{"compound": "Mo(110) (clean surface)", "system": "surface Mo atom (bonded to 10 Mo, and to C and O of the adsorbate; level with the adsorbate-free surface's top heavy atom; one of 3 alike) beside the adsorbed product of the step CoCp(CO)2 → Co(C5H5)(CO)* + CO*, adsorption density 0.89 nm⁻²", "method": "PBEsol ΔSCF on r2SCAN+rVV10 geometries", "remark": "its lab check passed, but had no case like this; the product may have lower forms", "Mo 3d5/2 XPS peak position on a Fermi-referenced binding-energy scale calibrated with one measured line [eV]": 227.84, "Mo 3d5/2 BE shift from the substrate signal [eV]": -0.05}